Formula	Case	Theory	Remark	Surface stress along the cell's 3.93 Å edge (positive if tensile) [N/m]	Surface stress perpendicular to the cell's 3.93 Å edge (positive if tensile) [N/m]	Magnitude of the shear surface stress along the cell's 3.93 Å edge [N/m]
free-standing (101̄0) film of 5 cation layers cut from hexagonal (P-3m1) La₂O₃	indexing cell: 3.9 × 3.9 × 6.1 Å, adsorbates: none	r²SCAN+rVV10	not checked against measurements	3.48	-0.81	0.36